[r2SCAN ΔSCF] amorphous indium gallium zinc oxide with an atomic ratio of In:Ga:Zn = 2:3:1, Ga atom (with a share of the trapped electrons; neighbours O at 1.87, 1.87 and 1.89 Å; nearest metal Ga at 2.64 Å; 1.59 Å from the defect) at an O vacancy (charge 0; the missing O was bonded to 1 In and 2 Ga; nearest metals Ga at 1.6 Å, Ga at 1.6 Å, In at 2.3 Å, Ga at 3.5 Å and Ga at 3.8 Å) (remark: not checked against measurements; a learned potential made the glass): Ga 2p core-level shift (CLS) from the mean Ga binding energy in the pristine film = -0.35 eV
[HSE06 on r2SCAN geometries] CSi (space group #186), Cr substituting for Si at the C-core vacancy-type Frank partial dislocation, polytype 4H, Burgers vector b = 1/4[0001], line sense ⟨11-20⟩, fault lying in (0001), best core structure located, defects 12.3 Å apart along the core (remark: the same calculation in r2SCAN missed its lab check in Si): segregation energy to the dislocation for charge state 0, sign chosen so that positive means attraction = 1.54 eV, segregation energy to the dislocation for charge state -1, sign chosen so that positive means attraction = 2.22 eV
[harmonic transition-state theory on rev-vdW-DF2] SiH3Cl* → SiH2Cl* + H* step on PtSi(011) with Si termination, axes b < a < c, and 5.1 F per nm² preadsorbed, 1.58 nm² surface supercell (remark: this method missed its lab check on clean surfaces' barriers): log10 k_fwd (s⁻¹) at 200 °C = 4.7, log10 k_fwd (s⁻¹) at 300 °C = 6.1, log10 k_fwd (s⁻¹) at 400 °C = 7.1
[HSE06] Si on C's site near the interface of nitrided SiO2 on the polar faces of 4H-SiC, 3.1 Å into the 4H-SiC from interface 2, the C face, (000-1), of 4H-SiC against nitrided SiO2, at a site bonded to 4 Si (remark: one site in one model; not converged with the cell's size; this method missed its lab check; includes rebonding): vertical transition level for charge +1 to 0 above the VBM of 4H-SiC = 1.85 eV, energy gained by relaxing the defect in charge state 0 from the geometry of charge state +1 = 1.45 eV, vertical transition level for charge 0 to +1 above the VBM of 4H-SiC = 0.02 eV, energy gained by relaxing the defect in charge state +1 from the geometry of charge state 0 = 0.38 eV, 1D configuration coordinate offset ΔQ, charge states +1/0 = 8.4 amu^½ Å
[ωB97X-D3(BJ)] transition state for the protolysis reaction Ti(CH3)Cl3 + (CH3)2NNH2 → Ti(CH3N(CH3)NH)(CH3)Cl2 + HCl in the gas phase, singlet-state reaction: length of the forming H–Cl bond = 1.78 angstrom, Mayer bond order of the incipient H···Cl bond = 0.41
[r2SCAN] bare β-Mo2N(001), recoil ejection of N from the surface, primary knock-on atom N in the topmost position, 5 N–Mo bonds to the slab, directed along the normal toward vacuum, 1.44 nm² cell, 0 K (remark: not checked against measurements): single-point removal energy of neutral N with no geometry optimization = 8.26 eV
[r2SCAN] amorphous indium gallium zinc oxide with an atomic ratio of In:Ga:Zn = 1:3:2, Ga atom (bonded to 4 O; 3.21 Å from the defect) at an O vacancy holding one H (charge +1; as H on metal; the missing O was bonded to 2 In and 1 Ga; nearest metals In at 1.9 Å, In at 2.1 Å, Ga at 2.8 Å, Zn at 3.3 Å and Ga at 3.4 Å) (remark: not checked against measurements; a learned potential made the glass; without the cell's charged background, about 0.2 eV higher per unit of positive charge; with the core hole its sign may differ): initial-state contribution to the Ga 1s binding energy shift from the average over Ga atoms in the defect-free film = -0.04 eV, initial-state Ga 1s core-level binding energy shift relative to the same atom in the defect-free structure = 0.02 eV
[r2SCAN+rVV10//rev-vdW-DF2] CH3CHCH2 adsorbed on Ir(100) (remark: the same calculation in rev-vdW-DF2 missed its lab check on binding energies): free energy of adsorption with harmonic vibrational contributions at 200 °C and 10 Pa = -0.65 eV, free energy of adsorption with harmonic vibrational contributions at 300 °C and 10 Pa = -0.38 eV, free energy of adsorption with harmonic vibrational contributions at 400 °C and 10 Pa = -0.12 eV
[B3LYP-D4/C-PCM with no outer waters] aqueous species Zr(C6H4NO2)(OH)(H2O)5²⁺, dodecahedral, singlet, ligand bound by 1 carboxyl O and 1 ring N; ligand, in any protonation state: picolinate: highest vibrational wavenumber in the harmonic approximation = 3820 1/cm
[PBEsol on HSE06 geometries] ordered Hf0.5Zr0.5O2 (space group #7), Au dopant on a Hf site, polar orthorhombic, layer-by-layer Hf/Zr ordering on (001), defect charge 0, total spin 1/2, defect point group ≈ C1: total spin-up minus spin-down population of the Au atoms = 0.33 electrons, total spin-up minus spin-down population of the Hf atoms = 0.00 electrons, total spin-up minus spin-down population of the O atoms = 0.66 electrons, total spin-up minus spin-down population of the Zr atoms = 0.01 electrons
[HSE06] monoclinic ZrO2 (space group P21/c), F on O's site next to N on O's site, charge -1, spin 1/2, on the O site with 4 Zr at a mean 2.21 Å and the O site with 3 Zr at a mean 2.09 Å, about C1 symmetry, nucleus: Zr with 7 O at 2.08 to 2.26 Å, 3.24 Å from the atom with the most spin (remark: not checked against measurements): ⁹¹Zr quadrupole coupling constant CQ = -15.0 MHz, η_EFG = 0.56
[HSE06] alpha-Al2O3 (space group #167), defect pair of a C dopant on an Al site and a Zr dopant on an Al site, charge +1, spin 1/2, about C3 symmetry, nucleus: O with 4 Al at 1.84 to 2.00 Å, 3.86 Å from the atom with the most spin, mean of 3 alike (remark: this charge is never the stable one): p contribution to the site's PAW-sphere spin magnetisation = 0.003 electrons
[r2SCAN] amorphous Ga-Zn oxide (Ga:Zn = 2:1), Ga atom (bonded to 4 O at 1.84 to 1.86 Å) (the higher in coupling of 2 such), defect-free, quenched sample 3 (remark: such values missed their lab check; a learned potential made the glass): gallium-71 quadrupolar coupling C_Q = 8.0 MHz, quadrupolar asymmetry = 0.70
[r2SCAN+rVV10] α-cristobalite SiO2(101) with 4.9 single silanols per nm², reaction In-O-H* + SiCl4 → In-O-SiCl3* + HCl (next cycle's ligand exchange; following O-H* + InMe3 → O-InMe2* + CH4 and then O-InMe2* + H2O → O-InMe(OH)* + CH4 and then O-InMe(OH)* + H2O → O-In(OH)2* + CH4; the grafted In is bonded to one O and one OH of the surface), 1.63 nm² cell (remark: other bonds change too; the starting surface has a lower form): length of the newly formed Si–O bond in the product = 1.59 angstrom, length of the newly formed H–O bond in the product = 0.97 angstrom
[r2SCAN ΔSCF] zinc-blende GaAs (space group F-43m), S on As's site next to Zn on Ga's site, charge 0, atom: Zn with 3 As at 2.43 Å and 1 S at 2.50 Å, part of the defect (remark: such values missed their lab check, which had only other elements; one k-point can split like atoms by about 0.3 eV): Zn 2p XPS chemical shift vs. Zn on the Ga site (q = -1) = 0.55 eV, initial-state contribution to the Zn 2p core-level shift relative to substitutional Zn on the Ga site in charge state -1 = 0.38 eV, Zn 2p XPS shift due to final-state effects (referenced to zinc substituting for gallium in the -1 charge state) = 0.17 eV
[optB88-vdW//rev-vdW-DF2] ZrBr4(g) + 7 Al(CH3)3(g) → ZrAl3(s) + 4 Al(CH3)2Br(g) + 13 CH3(g) (remark: this method missed its lab check, putting depositions too far uphill): ZPE-uncorrected reaction energy (electronic energies only) = 22.21 eV, ΔrG at 200 °C, pi = 1 bar for every gas = 15.46 eV, ΔrG at 300 °C, pi = 1 bar for every gas = 14.27 eV, ΔrG at 400 °C, pi = 1 bar for every gas = 13.10 eV
[r2SCAN+rVV10//rev-vdW-DF2] the reaction CH3OH* → CH2OH* + H* on Si/Ti-terminated C54-TiSi2(131) (axes a < b < c) (remark: not checked against measurements): reaction energy E_rxn, non-interacting separate adsorbates = 0.37 eV
[r2SCAN with a full core hole] amorphous indium gallium zinc oxide with an atomic ratio of In:Ga:Zn = 2:1:2, O atom (of a hydroxyl; neighbours Ga at 1.98 Å (which has 4 O), In at 2.24 Å (5 O), In at 2.31 Å (6 O); H at 1.031 Å; 1.03 Å from the defect) at interstitial H (charge +1; as a hydroxyl; nearest metals In at 2.6 Å, In at 2.7 Å, Ga at 2.7 Å, In at 2.8 Å and In at 3.0 Å), broadened by 1 eV, energy scale aligned to the experimental peak of ZnO (remark: not checked against measurements; a learned potential made the glass): O K-edge absorption intensity at the top of peak 1 of 2 (as a cross section) = 1.00 Mb, O K-edge XAS intensity at the top of peak 2 of 2 (as a cross section) = 1.40 Mb
[B3LYP-D4/C-PCM] Al–O bond cleavage in AlF2(H2O)-OAl(OH)2(H2O) (a cluster model of Al2O3) by H2O2 in aqueous solution with the reagent's O–O bond left intact, microsolvated by 3 extra waters, 1 mol/L etchant, metal binds the entering ligand first (remark: this method missed its lab check; the metal has fewer neighbors than in many solids, so may react far more easily than its film; the metal may hold too few waters; ωB97M-V's barriers on metals are below measured ones; forms with a further bridge, which can be much lower, were left out): increase in Gibbs energy at 25 °C across the pair of points setting the barrier in ωB97M-V = 64.8 kJ mol⁻¹
[RPBE on r2SCAN geometries] WC (space group P-6m2), Cr on W's site (remark: not checked against measurements): dissolution energy of Cr with elemental bulk Cr and W as reference states = 0.72 eV
[r2SCAN] Mo3Si (space group Pm-3n), free-standing 0.87 nm diameter [110] nanowire, 28 atoms per repeat, as Mo21Si7, 300 K, current along the wire (remark: not checked against measurements): ballistic-limit conductance (chemical potential shift Δμ = -0.2 eV) = 2.30 G₀, ballistic-limit conductance (chemical potential shift Δμ = -0.1 eV) = 3.00 G₀, ballistic-limit conductance (chemical potential shift Δμ = +0.1 eV) = 3.46 G₀, ballistic-limit conductance (chemical potential shift Δμ = +0.2 eV) = 2.89 G₀
[RPBE//rev-vdW-DF2] adsorbed cyclic CH2CH2CH2CH2CHCH on the Ti5Si3(0001) surface exposing both Si and Ti (remark: the same calculation in rev-vdW-DF2 missed its lab check; the program warned about an electronic state): adsorption energy E_ads (negative = bound) = -0.32 eV, formation energy with CH4(g) and H2(g) as reference states = 5.70 eV
[HSE06 on r2SCAN geometries] amorphous InZnO_x (In/Zn = 1/3), O atom (bonded to 2 In and 2 Zn; 3.65 Å from the defect) at an O vacancy with one H 3.4 Å away (charge -1; as H on metal; the missing O was bonded to 4 Zn; the metals nearest to the vacant site are In at 1.8 Å, Zn at 1.9 Å, Zn at 1.9 Å, Zn at 2.7 Å and Zn at 3.1 Å) (remark: such values missed their lab check; a learned potential made the glass; it may ionize in a larger cell; metals trap two of the electrons, and in HSE06 such forms are almost never as stable as charge +1; the sign means little, as η is near 1): ¹⁷O quadrupole coupling C_Q (eQV_zz/h) = -1.81 MHz
[binary-encounter-Bethe (BEB) theory on G0W0 levels//ωB97X-D3(BJ)] gaseous ZnH(NiPr2), name: (diisopropylamido)hydridozinc (remark: not checked against measurements): rate coefficient for ionization by electron impact (Maxwell–Boltzmann distribution, k_BT_e = 2 eV) = 7.1e-16 m³/s, rate coefficient for ionization by electron impact (Maxwell–Boltzmann distribution, k_BT_e = 3 eV) = 5e-15 m³/s, rate coefficient for ionization by electron impact (Maxwell–Boltzmann distribution, k_BT_e = 5 eV) = 3.1e-14 m³/s, rate coefficient for ionization by electron impact (Maxwell–Boltzmann distribution, k_BT_e = 10 eV) = 1.6e-13 m³/s
[r2SCAN+rVV10 on rev-vdW-DF2 geometries] clean Co(0001), ordered monolayer of the carboxylic acid C19H38O2 (R-COOH → RCOO* + ½ H2, R = octadecyl), molecules packed at 5.44 per nm², 2 to a cell (remark: not checked against measurements): grafting energy per molecule from the vapour onto the ungrafted surface (favourable when negative) = -2.59 eV, work function Φ of the uncoated substrate = 5.12 eV
[r2SCAN] amorphous InZnO_x (In/Zn = 5/1), O atom (bonded to 3 In and 1 Zn; 2.74 Å from the defect) at interstitial H (charge -1; as a hydroxyl; nearest metals Zn at 2.6 Å, In at 2.6 Å, In at 2.7 Å, In at 2.8 Å and In at 2.8 Å) (remark: such values missed their lab check; a learned potential made the glass; it may ionize in a larger cell; metals trap two of the electrons, and in HSE06 such forms are almost never as stable as charge +1; includes a lasting rearrangement of the glass): ¹⁷O quadrupole coupling C_Q (eQV_zz/h) = 2.57 MHz, quadrupolar asymmetry = 0.73
[optB88-vdW//rev-vdW-DF2] the reaction Cu(acac)* → Cu(CH3C(O)CHC(CH2)O)* + H* on Al/Cu-terminated θ-CuAl2(101), acac: acetylacetonate (remark: this method puts whole depositions too far uphill): reaction energy E_rxn, non-interacting separate adsorbates = 0.26 eV
[optB88-vdW//rev-vdW-DF2] reaction Ru(cod)(CO)3* → Ru(CO)3* + cod* on Ru(0001) precovered with 7.5 CO per nm², 1.59 nm² cell, cod: 1,5-cyclooctadiene (remark: the same calculation in rev-vdW-DF2 missed its lab check on clean surfaces' barriers; only an estimate, as no saddle converged): ETS relative to the gas-phase reactant = -0.80 eV, transition-state destabilisation relative to the clean surface, both energies referenced to the gas (positive = less stable) = 0.92 eV
[HSE06] monoclinic HfO2 (space group #14), defect pair of a Ba dopant on a Hf site and a W dopant on a Hf site, charge +1, spin 1/2, about C1 symmetry, nucleus: O with 1 O at 2.03 Å and 4 Hf at 2.15 to 2.79 Å, with the most spin (remark: a lower, rearranged state exists): p contribution to the site's PAW-sphere spin magnetisation = 0.473 electrons
[r2SCAN on r2SCAN+rVV10 geometries] amorphous La2Si2O7, reaction La-O + CH3OH → La-OCH3 + H-O of one molecule with one La-O bond, at one 2.64 Å bond picked as typical, with the attacked La bonded to 8 O, and the leaving O to 1 Si and 3 La at angles of 94°, 98° and 113° to the bond (remark: the same calculation in r2SCAN+rVV10 missed its lab check on reaction energies; a learned potential made the glass; other bonds change too; the search is unsure in glasses with a metal): energy of the product minus that of the free molecule plus the empty glass = 1.82 eV
[ωB97M-V//r2SCAN+rVV10] sixfold-coordinated site on ScF3(100), reaction Sc(Me2amd)2* + F* + H(Me2amd)(g) → Sc(Me2amd)3* + HF(g) (Me2amd = N,N'-dimethylacetamidinate) at a top Sc atom (originally bonded to 6 F), surface unit cell of 1.62 nm² (remark: not checked against measurements; a state may be metastable): ΔE of ligand uptake = 1.50 eV
[r2SCAN] amorphous In-Zn oxide (In:Zn = 2:1), In atom (bonded to 6 O at 2.17 to 2.33 Å), defect-free, quenched sample 4 (remark: such values missed their lab check, which had only other elements; a learned potential made the glass): QCC C_Q for In-115 = -150 MHz, quadrupolar asymmetry = 0.26